Q: What does HSE06 give for the (110) surface of CaMgY2 (P4/mmm) (5.3 Å film) (remark: doubtful: it includes the strain energy of another functional's geometry)?
A: The surface energy σ is 0.77 J/m2.